DFT results

Hartree-Fock run on ScLuAs2O8 (I-4) finished: shear modulus (Hill average) = 86.78 GPa, Young's modulus (Hill average) = 223.2 GPa, highest zone-centre vibration of the computed cell = 944.0 cm⁻¹, energy of mixing from LuAsO4 and ScAsO4 in the I41/a structure = 10.56 meV/atom, Poisson's ratio (Hill average) = 0.286, longitudinal speed of sound in a polycrystal = 6.786 km/s
MACE-MPA-0 (machine-learned potential) run on Rh3Cu6InSn2 (C2/m) finished: shear modulus (Hill average) = 56.68 GPa, Young's modulus (Hill average) = 150.7 GPa, highest zone-centre vibration of the computed cell = 211.0 cm⁻¹, energy of mixing from RhCu2In and RhCu2Sn in the P4/mmm structure = -5.339 meV/atom, Poisson's ratio (Hill average) = 0.329, longitudinal speed of sound in a polycrystal = 4.747 km/s